Simulation summary

Q: What does DFT-PBEsol give for full-Heusler Ga2IrLi (remark: without LO-TO splitting)?
A: The highest phonon wavenumber at q = 0 (without LO–TO splitting) is 383 cm⁻¹.

Q: What does DFT-PBEsol give for AlBNP (#156) (remark: without LO-TO splitting)?
A: The highest phonon wavenumber at q = 0 (without LO–TO splitting) is 853 cm⁻¹.